DFT results

HSE06 on r2SCAN geometries gives Si₃Ge (P-4m2) doped with manganese to 7.5×10²⁰ cm⁻³ (2.08% of the silicon sites) (long-range-ordered alloy, q = 0 dopant with periodic images, nearest neighbors 2 Si and 2 Ge, r2SCAN lattice of the undoped host, site point group mm2, no SOC) (remark: not checked against measurements; another form is close in energy, and other methods may prefer it; unreliable, as the coarse k-mesh may polarize the carriers falsely; its carriers are neither clearly free nor bound) an exchange splitting of the conduction band minimum (minority minus majority spin) of -0.014 eV. LAK on r2SCAN+rVV10 geometries predicts that phosphorus-doped 2H-MoSe₂ (P63/mmc) at a doping level of 5.0×10²⁰ atoms/cm³ (1.56% Se-site substitution) (bulk layered compound, periodic impurities in the neutral charge state, lattice vectors from r2SCAN+rVV10 before doping, SOC off) (remark: not checked against measurements) has an exchange splitting of the conduction band minimum (minority minus majority spin) of 0.004 eV.